Simulation summary

- F solute at the fcc Ir Σ3 (112)[1-10] STGB, substituting for Ir, 2.76 solute atoms per nm²: PBEsol + spin-orbit coupling + Landauer transport (remark: the same calculation in r2SCAN missed its lab check on pure metals' clean boundaries; may not be converged) change in specific resistance relative to the clean grain boundary 0.123 fΩ m², specific resistance 0.724 fΩ m², average reflection probability R 57.9 %, specific Landauer conductance (per unit area) 0.7996 ×10¹⁵ S/m²